Calculated properties

When Ga_Sn in 2H-S2Sn (biaxial ε_∥ = +1.6% on (0001), 16.7% Ga) is calculated with PBE+D3(BJ), the unit cell dimension a is 3.728 Å, the cell length c is 5.388 Å, the mean dopant-site bond length (CN = 6) is 2.505 Å and the relative change in volume per atom is -5.729 %.

We ran DFT (LDA) on Al3C3In [P-6m2] and found that its unit cell dimension a is 3.380 Å and its cell length c is 9.376 Å.